Calculated properties

At the r2SCAN0 level, SrCaAgAs (space group F4̄3m) (on the lattice of SrCaAgSb) shows a theoretical lowest direct bandgap of 0.772 eV. At the PBEsol level, Nb₄Pt (space group Fmmm) shows a θ_D from elastic constants of 300.6 K. At the SevenNet-0 (machine-learned potential) level, Co2Ge2STe3 (space group R3m) shows a G_VRH of 6.23 GPa, a VRH Young's modulus of 17.72 GPa, a C11 of 55.43 GPa, a C12 of 48.89 GPa, a C13 of 24.94 GPa and a C33 of 45.21 GPa. At the PBEsol level, Sc₂SbAsO₆ (space group R3m) shows a static dielectric constant κ of 12. At the r2SCAN level, B3NP2 (space group Imm2) (+1.5% uniaxial strain along [010]) shows a lattice parameter a of 3.009 angstrom, a b-axis length of 9.171 angstrom, a length of lattice vector c of 4.228 angstrom, a mass density of 3.085 g/cm^3, an average nearest-neighbor distance ⟨d_NN⟩ of 1.729 angstrom and a shortest B–neighbor distance in the first coordination shell of 1.594 angstrom. At the r2SCAN+rVV10 level, ordered Hf₀.₅Zr₀.₅STe (space group P3̄m1) (+1.5% biaxial strain in the (0001) plane, other dimensions held) shows an average nearest-neighbor distance ⟨d_NN⟩ of 2.736 angstrom, a shortest Hf–neighbor distance in the first coordination shell of 2.862 angstrom and a longest Hf–X distance (X = first-shell neighbor) of 2.862 angstrom. At the r2SCAN+SOC level, Ca2HfZrSbP3 (space group Pm) (+1% biaxial strain in the (001) plane) shows a mean density of states in a window of roughly ±0.2 eV centred on E_F of 0.135 states/eV per atom. At the SevenNet-l3i5 (machine-learned potential) level, MoPt2-type CrNi₂ shows a formation energy from the elements of -0.1 eV per atom. According to r2SCAN, Ni2PtFe (space group P4/mmm) has a mean density of states in a window of roughly ±0.4 eV centred on E_F of 0.600 states/eV per atom, a near-E_F spin polarization of -59.36 %, a Γ-point frequency of the computational cell's topmost phonon branch of 273.1 cm^-1, a max. atomic spin moment m_s of 3.374 μ_B and an energy of mixing ΔE_mix (reference states: Ni₃Fe and Pt₃Fe, both in space group Pm3̄m) of -59.04 meV/atom. At the r2SCAN level, TaNb₂N₃ (space group Imm2) shows a volume per atom of 11 Å3/atom. At the HSE06 level, La₂Rh₄NiPdB₂ (space group I4/mmm) (+3% uniaxial strain along [001]) shows a theoretical energy band gap of 0.0 eV. According to WC, ordered Hg₀.₂₅Zn₀.₇₅Te₀.₂₅S₀.₇₅ (space group Cm) has an average electron effective mass of 0.11 m₀. At the evGW0@r2SCAN level, CaSrGe (space group F4̄3m) shows a theoretical lowest direct bandgap of 1.256 eV. According to PBEsol, La6Sb2Se3S (space group C2) has a formation energy from the elements of -1.8 eV per atom. At the r2SCAN+SOC level, WAlO₄ (space group Cmmm) (-2% biaxial strain in the (001) plane) shows a mean density of states in a window of roughly ±0.2 eV centred on E_F of 0.154 states/eV per atom. According to PBEsol, Cd₆ZnTe₇ (space group R3m) has a lowest zone-center optical phonon frequency (negative if imaginary) of 16.78 cm^-1, an average lattice thermal conductivity at 300 K of 4.071 W/(m K), a κ_L (⊥ c, 300 K) of 4.050 W/(m K), a lattice thermal conductivity in the c direction at 300 K of 4.112 W/(m K) and an isotopically pure lattice thermal conductivity κ_pure at 300 K, averaged over x, y and z of 4.137 W/(m K).